Formula, Symmetry, Theory, Result
Ru3PrB2, P6/mmm, r²SCAN, size of the B NMR quadrupolar coupling CQ 0.129 MHz; highest nuclear quadrupole resonance frequency of boron 0.065 MHz
Sn3InCa3, C2/m, r²SCAN, In 5s orbital occupancy per atom 1.3; centre of gravity of the occupied In 5s states with respect to the Fermi energy -5.96 eV; In 5p orbital occupancy per atom 2.3; centre of gravity of the occupied In 5p states with respect to the Fermi energy -3.29 eV; Sn 5s orbital occupancy per atom 1.6; centre of gravity of the occupied Sn 5s states with respect to the Fermi energy -7.39 eV
AgRh2Mg6, P42/mnm, r²SCAN, shortest Mg–Ag distance 2.70 Å; shortest Mg–Rh distance 2.80 Å
TiMnLa2S6, P21/c, r²SCAN, compression modulus 78 GPa